optB88-vdW//rev-vdW-DF2 run on Ni–Cl bond scission of NiCl* to Ni* + Cl* over the Si termination of NiSi2(111) (remark: the same calculation in rev-vdW-DF2 missed its lab check) finished: activation energy (Ea) relative to the adsorbed reactant state = 1.00 eV
r2SCAN+rVV10//rev-vdW-DF2 run on dissociation of adsorbed CH3C(O)CC(CH3)O into adsorbed CH3CCC(CH3)O and O on Mo(110) (remark: the same calculation in rev-vdW-DF2 missed its lab check) finished: activation energy (Ea) relative to the adsorbed reactant state = 0.22 eV
rev-vdW-DF2 run on CNH(ads) → NH(ads) + C(ads) on θ-CuAl2(001) with Al termination (remark: this method missed its lab check) finished: activation energy (Ea) relative to the adsorbed reactant state = 0.99 eV
optB88-vdW//rev-vdW-DF2 run on splitting of adsorbed Al(CH3CH(CH2)CH3)2F into surface-bound Al(CH3CH(CH2)CH3)2 and one fluorine adatom on the aluminum-terminated (110) face of Al3Ta (remark: the same calculation in rev-vdW-DF2 missed its lab check; the top lies below the separated reactants or products) finished: activation energy (Ea) relative to the adsorbed reactant state = 0.63 eV, apparent activation barrier, referenced to the gas-phase reactant = -1.34 eV
optB88-vdW//rev-vdW-DF2 run on dissociation of adsorbed RhH(PF3)3 into adsorbed Rh(PF3)3 and H on Rh(111) (remark: the same calculation in rev-vdW-DF2 missed its lab check) finished: activation energy (Ea) relative to the adsorbed reactant state = 0.00 eV
r2SCAN+rVV10//rev-vdW-DF2 run on the reaction Cu(acac)2* → Cu(acac)* + acac* on Cu(111), acac: acetylacetonate (remark: the same calculation in rev-vdW-DF2 missed its lab check) finished: activation energy (Ea) relative to the adsorbed reactant state = 0.10 eV, apparent activation barrier, referenced to the gas-phase reactant = -1.91 eV
r2SCAN+rVV10//rev-vdW-DF2 run on CCHCH(O)CC(a) → CCCHO(a) + CHC(a) on the ruthenium (10-15) surface (remark: the same calculation in rev-vdW-DF2 missed its lab check) finished: activation energy (Ea) relative to the adsorbed reactant state = 1.07 eV
r2SCAN+rVV10//rev-vdW-DF2 run on Ta(CH3O)3(NH2)* → Ta(CH3O)3* + NH2* on the N-terminated ε-TaN(10-11) surface (remark: the same calculation in rev-vdW-DF2 missed its lab check) finished: activation energy (Ea) relative to the adsorbed reactant state = 0.89 eV
r2SCAN+rVV10//rev-vdW-DF2 run on the reaction HCHO* → HCO* + H* on Al/Sc-terminated Al3Sc(111) (remark: the same calculation in rev-vdW-DF2 missed its lab check) finished: activation energy (Ea) relative to the adsorbed reactant state = 1.00 eV, apparent activation barrier, referenced to the gas-phase reactant = -1.41 eV
optB88-vdW//rev-vdW-DF2 run on the reaction SiHN(CH3)2* → N(CH3)2* + SiH* on Si-terminated Mo5Si3(110) (remark: the same calculation in rev-vdW-DF2 missed its lab check) finished: activation energy (Ea) relative to the adsorbed reactant state = 1.00 eV
RPBE//rev-vdW-DF2 run on the reaction CCN* → C2* + N* on Al/Co-terminated CoAl(110) finished: activation energy (Ea) relative to the adsorbed reactant state = 1.89 eV
r2SCAN+rVV10//rev-vdW-DF2 run on conversion of cyclo[C(CH2CH3)CH2CH2CH2CH2]* to cyclo[C(CH2CH3)CH2CH2CH2CH]* + H* over IrSi(011) (Si-terminated, axes chosen so that b < a < c) (remark: the same calculation in rev-vdW-DF2 missed its lab check) finished: activation energy (Ea) relative to the adsorbed reactant state = 1.00 eV